Within r²SCAN, V$_\text{As}^{0}$ in Ba$_4$AsSe$_2$ (P2$_1$/m, No. 11) (28-atom cell) is found to have a mean outward shift of the defect site's first shell of neighbours of 0.114 Å and a largest shift of a host atom of 0.284 Å.
TaNi$_6$Al (P4/mmm, No. 123) was studied in PBEsol, where its volume equals 11.4 Å³/atom.
The (100) surface of Pb4CdS5 (Immm) (4.1 Å film) was studied in vdW-DF2 (remark: doubtful: the cells may differ in a second way, such as a distortion that only some of them made, so their differences needn't come from the stated change), where its ionization potential equals 5.20 eV.
Within PBEsol, UB2C (Pmma) is found to have a density of states within about 0.2 eV of the Fermi level of 1.059 states/eV per atom.
The (100) surface of Al5P3As2 (C2) (17.6 Å film) was studied in r²SCAN, where its calculated smallest direct gap equals 1.069 eV.
Ga$_2$AlB$_2$P$_5$ (Cm, No. 8) was studied in LDA (remark: doubtful: it includes the strain energy of another functional's geometry), where its formation energy equals -0.30 eV/atom.
Within MACE-MPA-0+D3(BJ) (machine-learned potential), LuO$_2$ (C2/m, No. 12) is found to have a bulk modulus of 177 GPa.
Pb$_\text{Ga}$ in TiRhPdGa (I-4m2, No. 119) (1 in 8) was studied in optB86b-vdW, where its density of states within about 0.4 eV of the Fermi level equals 0.626 states/eV per atom.